4-layer stack of InSe in AbbA BccB CaaC AbbA stacking, stacking written from the bottom layer up, anion sites capitalized; DFT-LDA (remark: not checked against measurements); VBM energy with the top-side vacuum level set to zero -5.555 eV; conduction band edge Ec relative to the vacuum level on the upper side -4.884 eV
R-type WS2/MoS2 heterobilayer (WS2 on top) with AbA BcB stacking, stacking notation starts at the bottom, capitals mark anions, common in-plane lattice imposed on the layers; rev-vdW-DF2 with spin-orbit coupling (remark: not checked against measurements); absolute Γ-point VBM position (referenced to the vacuum above) -5.626 eV; share of the VBM partial charge density in layer 1 from the bottom 39 %; share of the VBM partial charge density in layer 2 from the bottom 61 %; K-point conduction-band minimum (CBM) measured from the upper-surface vacuum level -4.457 eV; fraction of the CBM state localized on layer 1 from the bottom 100 %; fraction of the CBM state localized on layer 2 from the bottom 0.00 %
parallel bilayer of boron phosphide on WS2 in AbA Bc stacking, stacking notation starts at the bottom, capitals mark anions, common in-plane lattice imposed on the layers; optB86b-vdW (remark: not checked against measurements); VBM energy with the top-side vacuum level set to zero -5.284 eV; conduction band edge Ec relative to the vacuum level on the upper side -4.421 eV
AbA BcB AbA BaB stacked WSe2 homostructure of 4 layers, stacking written from the bottom layer up, anion sites capitalized; rev-vdW-DF2 (remark: not checked against measurements); VBM energy with the top-side vacuum level set to zero -5.078 eV; conduction band edge Ec relative to the vacuum level on the upper side -3.997 eV
bilayer of WSSe (Se-W-S from the bottom) on MoSSe (Se-Mo-S from the bottom) in AbA BcB stacking, stacking notation starts at the bottom, capitals mark anions, common in-plane lattice imposed on the layers; r2SCAN+rVV10 (remark: not checked against measurements); absolute Γ-point VBM position (referenced to the vacuum above) -5.926 eV; share of the VBM partial charge density in layer 1 from the bottom 13 %; share of the VBM partial charge density in layer 2 from the bottom 87 %; K-point conduction-band minimum (CBM) measured from the upper-surface vacuum level -5.228 eV; fraction of the CBM state localized on layer 1 from the bottom 100 %; fraction of the CBM state localized on layer 2 from the bottom 0.00 %
parallel bilayer of CdI2-type ZnCl2 on H-MoTe2 in AbA BcA stacking, stacking notation starts at the bottom, capitals mark anions, common in-plane lattice imposed on the layers; r2SCAN+rVV10 (remark: not checked against measurements); VBM energy at K with the top-side vacuum level set to zero -4.951 eV; share of the VBM partial charge density in layer 1 from the bottom 100 %; share of the VBM partial charge density in layer 2 from the bottom 0.00 %; K-point conduction-band minimum (CBM) measured from the upper-surface vacuum level -3.750 eV; fraction of the CBM state localized on layer 1 from the bottom 100 %; fraction of the CBM state localized on layer 2 from the bottom 0.00 %
vertical heterostructure of one BN monolayer on one polar α-In2Se3-type In2Te3 monolayer, √3×√3 on 1×1 cells, rotated by 30°, the polar layer strained to fit, the polar layer's dipole towards BN, which lies on its fourfold side; rev-vdW-DF2 with spin-orbit coupling (remark: not checked against measurements); valence band maximum relative to the vacuum above (at Γ in the supercell's folded zone) -4.466 eV; share of the VBM partial charge density in layer 1 from the bottom 100 %; share of the VBM partial charge density in layer 2 from the bottom 0.00 %; CBM energy vs. upper vacuum level (supercell Γ point) -3.956 eV; fraction of the CBM state localized on layer 1 from the bottom 99 %; fraction of the CBM state localized on layer 2 from the bottom 1 %
vertical heterostructure of one MoS2 monolayer on one polar α-In2Se3-type Al2Se3 monolayer, commensurate 2×2/√3×√3 heterobilayer, twist angle 30°, strain applied to the polar layer, whose dipole points at MoS2 on its 4-fold coordinated face; optB86b-vdW (remark: not checked against measurements); VBM energy with the top-side vacuum level set to zero -4.623 eV; conduction band edge Ec relative to the vacuum level on the upper side -4.353 eV
stack of MoSe2, MoSe2 and WSe2 (bottom to top) in AbA BcB AbA stacking, stacking notation starts at the bottom, capitals mark anions, common in-plane lattice imposed on the layers; optB86b-vdW (remark: not checked against measurements); VBM energy with the top-side vacuum level set to zero -5.142 eV; conduction band edge Ec relative to the vacuum level on the upper side -4.078 eV
a 5-layer stack of MoS2 in AbA BcB AbA BaB AbA stacking, sites lettered from the bottom, anions in capitals; rev-vdW-DF2 with spin-orbit coupling (remark: not checked against measurements); absolute Γ-point VBM position (referenced to the vacuum above) -5.509 eV; share of the VBM partial charge density in layer 1 from the bottom 10 %; share of the VBM partial charge density in layer 2 from the bottom 42 %; share of the VBM partial charge density in layer 3 from the bottom 34 %; share of the VBM partial charge density in layer 4 from the bottom 13 %; share of the VBM partial charge density in layer 5 from the bottom 2 %
a bilayer of α-In2Se3 (fourfold side down) on α-In2Se3 (fourfold side up) in AcBbA CbBaC stacking, sites lettered from the bottom, anions in capitals; DFT-LDA (remark: not checked against measurements); VBM energy with the top-side vacuum level set to zero -6.477 eV; conduction band edge Ec relative to the vacuum level on the upper side -6.018 eV
R-type MoSe2 homobilayer with AbA BcB stacking, +2% equibiaxial strain, bottom-up stacking notation, uppercase anions; rev-vdW-DF2 with spin-orbit coupling (remark: not checked against measurements); absolute Γ-point VBM position (referenced to the vacuum above) -5.246 eV; share of the VBM partial charge density in layer 1 from the bottom 46 %; share of the VBM partial charge density in layer 2 from the bottom 54 %; K-point conduction-band minimum (CBM) measured from the upper-surface vacuum level -4.366 eV; fraction of the CBM state localized on layer 1 from the bottom 100 %; fraction of the CBM state localized on layer 2 from the bottom 0.00 %
5-layer stack of WS2 in AbA CaC AbA BcB CbC stacking, stacking written from the bottom layer up, anion sites capitalized; rev-vdW-DF2 (remark: not checked against measurements); VBM energy with the top-side vacuum level set to zero -5.405 eV; conduction band edge Ec relative to the vacuum level on the upper side -4.342 eV
monolayer MoS2 on a polar monolayer of α-In2Se3, √7×√7 on 2×2 cells, rotated by 19°, the polar layer strained to fit, the polar layer's dipole towards MoS2, which lies on its fourfold side; rev-vdW-DF2 (remark: not checked against measurements); VBM energy with the top-side vacuum level set to zero -5.570 eV; conduction band edge Ec relative to the vacuum level on the upper side -4.791 eV
bilayer SnS2 stacked AbC AcB with one layer rotated in plane by 180°, stacking written from the bottom layer up, anion sites capitalized; HSE06 on r2SCAN+rVV10 geometries (remark: not checked against measurements); valence-band maximum (VBM) aligned to the vacuum above the slab (at a fraction 0.32 of the Γ→M line) -7.370 eV; share of the VBM partial charge density in layer 1 from the bottom 53 %; share of the VBM partial charge density in layer 2 from the bottom 47 %; EC(M) − E_vac,top -5.036 eV; fraction of the CBM state localized on layer 1 from the bottom 41 %; fraction of the CBM state localized on layer 2 from the bottom 59 %
WS2 monolayer on a polar CuInP2Se6 monolayer, 2×2 on 1×1 supercell, polar layer strained to match, polarization pointing away from WS2, which sits on the Cu-free side; rev-vdW-DF2 (remark: not checked against measurements); VBM energy with the top-side vacuum level set to zero -5.816 eV; conduction band edge Ec relative to the vacuum level on the upper side -4.798 eV
a bilayer of α-In2Se3-type Ga2Se3 (fourfold side down) on α-In2Se3-type Ga2Se3 (fourfold side up) in AcBbA CbBaC stacking, sites lettered from the bottom, anions in capitals; rev-vdW-DF2 with spin-orbit coupling (remark: not checked against measurements); valence-band maximum (VBM) aligned to the vacuum above the slab (at a fraction 0.29 of the Γ→M line) -6.158 eV; share of the VBM partial charge density in layer 1 from the bottom 50 %; share of the VBM partial charge density in layer 2 from the bottom 50 %; conduction band minimum at Γ relative to the top vacuum level -5.477 eV; fraction of the CBM state localized on layer 1 from the bottom 50 %; fraction of the CBM state localized on layer 2 from the bottom 50 %
parallel heterobilayer of ZrSe2 on GaSe with AbbA CaB stacking, stacking notation starts at the bottom, capitals mark anions, common in-plane lattice imposed on the layers; DFT-LDA (remark: not checked against measurements); VBM energy with the top-side vacuum level set to zero -5.661 eV; conduction band edge Ec relative to the vacuum level on the upper side -5.444 eV
single layer of In2S3 adopting an α-In2Se3-type lattice, with -1% biaxial strain applied, after relaxing an initially polar structure, 4-fold metal sites below 6-fold metal sites; PBEsol with spin-orbit coupling (remark: not checked against measurements; another form is lower than the polar one); valence-band maximum (VBM) aligned to the vacuum above the slab (at a fraction 0.25 of the Γ→M line) -6.971 eV; conduction band minimum at Γ relative to the top vacuum level -5.767 eV
bilayer HfSe2 stacked AbC AcB with one layer rotated in plane by 180°, stacking written from the bottom layer up, anion sites capitalized; optB86b-vdW (remark: not checked against measurements); VBM energy with the top-side vacuum level set to zero -5.534 eV; conduction band edge Ec relative to the vacuum level on the upper side -5.132 eV
single-layer SnSe with the SnS-type structure, biaxially strained by -4%, initialized in a polar state and then relaxed; DFT (r2SCAN) (remark: not checked against measurements); VBM energy with the top-side vacuum level set to zero -4.397 eV; conduction band edge Ec relative to the vacuum level on the upper side -3.272 eV
a bilayer of GaSe-type In2SSe (Se-In-In-S from the bottom) on InSe in AbbA CaaC stacking, sites lettered from the bottom, anions in capitals, strained to a common lattice; rev-vdW-DF2 (remark: not checked against measurements); VBM energy with the top-side vacuum level set to zero -6.113 eV; conduction band edge Ec relative to the vacuum level on the upper side -5.110 eV
a parallel bilayer of PtS2 on GaS in AbbA BcA stacking, sites lettered from the bottom, anions in capitals, strained to a common lattice; DFT-LDA (remark: not checked against measurements); VBM energy with the top-side vacuum level set to zero -6.131 eV; conduction band edge Ec relative to the vacuum level on the upper side -4.736 eV
bilayer PtS2 stacked AbC AcB with one layer rotated in plane by 180°, compressed along the stacking direction at 1 GPa, stacking written bottom first, anions in caps; DFT-LDA (remark: not checked against measurements); VBM energy with the top-side vacuum level set to zero -5.727 eV; conduction band edge Ec relative to the vacuum level on the upper side -4.868 eV
an antiparallel bilayer of HfSe2 on GaSe in AbbA BaC stacking, sites lettered from the bottom, anions in capitals, strained to a common lattice; rev-vdW-DF2 (remark: not checked against measurements); VBM energy with the top-side vacuum level set to zero -5.732 eV; conduction band edge Ec relative to the vacuum level on the upper side -5.162 eV
single-layer GeS with the SnS-type structure, biaxially strained by +2%, initialized in a polar state and then relaxed; DFT (PBEsol) (remark: not checked against measurements); VBM energy with the top-side vacuum level set to zero -4.907 eV; conduction band edge Ec relative to the vacuum level on the upper side -3.359 eV
single-layer H-MoTe2 capped with an antiparallel MgCl2 monolayer in the AbA BaC arrangement, stacking notation starts at the bottom, capitals mark anions, common in-plane lattice imposed on the layers; optB86b-vdW (remark: not checked against measurements); VBM energy with the top-side vacuum level set to zero -4.918 eV; conduction band edge Ec relative to the vacuum level on the upper side -3.840 eV
bilayer SnSe2 stacked AbC AcB with one layer rotated in plane by 180°, -2% equibiaxial strain, bottom-up stacking notation, uppercase anions; rev-vdW-DF2 with spin-orbit coupling (remark: not checked against measurements); absolute Γ-point VBM position (referenced to the vacuum above) -5.803 eV; share of the VBM partial charge density in layer 1 from the bottom 66 %; share of the VBM partial charge density in layer 2 from the bottom 34 %; EC(M) − E_vac,top -5.431 eV; fraction of the CBM state localized on layer 1 from the bottom 35 %; fraction of the CBM state localized on layer 2 from the bottom 65 %
H-WSTe/WSe2 van der Waals bilayer (AbA BaB, upper layer ordered Te-W-S from the interface), stacking notation starts at the bottom, capitals mark anions, common in-plane lattice imposed on the layers; rev-vdW-DF2 with spin-orbit coupling (remark: not checked against measurements); VBM relative to the vacuum level above (at 0.06 of the way from Γ to K) -5.938 eV; share of the VBM partial charge density in layer 1 from the bottom 3 %; share of the VBM partial charge density in layer 2 from the bottom 97 %; E_CBM(0.56 Γ→K) − E_vac (top side) -5.177 eV; fraction of the CBM state localized on layer 1 from the bottom 81 %; fraction of the CBM state localized on layer 2 from the bottom 19 %
antiparallel bilayer of GaS on H-MoTe2 in AbA CbbC stacking, stacking notation starts at the bottom, capitals mark anions, common in-plane lattice imposed on the layers; HSE06 on r2SCAN+rVV10 geometries (remark: not checked against measurements); VBM energy at K with the top-side vacuum level set to zero -5.189 eV; share of the VBM partial charge density in layer 1 from the bottom 100 %; share of the VBM partial charge density in layer 2 from the bottom 0.00 %; K-point conduction-band minimum (CBM) measured from the upper-surface vacuum level -3.736 eV; fraction of the CBM state localized on layer 1 from the bottom 100 %; fraction of the CBM state localized on layer 2 from the bottom 0.00 %
bilayer HfS2 stacked AbC AcB with one layer rotated in plane by 180°, -2% equibiaxial strain, bottom-up stacking notation, uppercase anions; optB86b-vdW (remark: not checked against measurements); VBM energy with the top-side vacuum level set to zero -6.237 eV; conduction band edge Ec relative to the vacuum level on the upper side -5.399 eV
bilayer of MoSSe (S-Mo-Se from the bottom) in AbA BcB stacking, stacking written from the bottom layer up, anion sites capitalized; optB86b-vdW (remark: not checked against measurements); VBM energy with the top-side vacuum level set to zero -4.722 eV; conduction band edge Ec relative to the vacuum level on the upper side -3.791 eV